DFT results

optB88-vdW predicts that NaCaCoH6 (F-43m) has a theoretical direct band gap of 1.984 eV.
M05-2X gives O9 Si4 Sr1 (P6̄c2) (lattice fixed to that of BaSi₄O₉) a theoretical direct band gap of 9.342 eV.
rev-vdW-DF2 predicts that I2 S1 Sr2 (P3̄m1) has a theoretical direct band gap of 3.291 eV.
HISS gives ordered Zr₀.₅Ti₀.₅Se₃ (P1̄) (lattice fixed to that of ZrTiTe₆) a theoretical direct band gap of 1.936 eV.